Calculated properties

LAK run on Cd1 H1 K2 Sb1 (1 0 0) [P2₁/m, No. 11], 7.1 Å thin film (remark: doubtful: it includes the strain energy of another functional's geometry) finished: specific surface energy = 0.18 J m⁻²